DFT results

Q: What does r2SCAN+U give for O8 Sn1 V2 W1 [Cmmm]?
A: The VB1–VB2 splitting in the spin channel of the VBM is 0.13 eV.

Q: What does r2SCAN with spin–orbit coupling give for S4 Sn1 Zn2 [P-42m]?
A: The valence-band ΔSO is 0.066 eV, the valence-band spin-splitting energy is 0.00 meV, the valence-band spin-splitting constant is 0.05 eV Å and the conduction-electron spin splitting is 0.00 meV.

Task: estimate the DFT (r2SCAN) result for Al1 Ca1 Sn2 [I4/mmm].
Answer: calcium electric field gradient (Vzz) 0.37 ×10²¹ V/m², (Vxx − Vyy)/Vzz at the Ca site 0.00, Ca NQCC (absolute value) 0.369 MHz, highest ν_NQR(Ca) 0.079 MHz, aluminum electric field gradient (Vzz) -0.43 ×10²¹ V/m² and (Vxx − Vyy)/Vzz at the Al site 0.00

Task: estimate the hybrid DFT (HSE06) result for C9H12O3S [P21].
Answer: calculated min. direct gap 4.77 eV and calculated band gap including spin-orbit coupling 4.68 eV